Crystal & Symmetry & System & Method & Substitution energy E$_{sub}$ [eV] \\
\hline
AlRu$_2$Nb & No. 225 & substitutional antimony impurity at the ruthenium site (Sb$_{Ru}$), on 1 of 16 sublattice sites & SevenNet-l3i5 (machine-learned potential) & 2.10 \\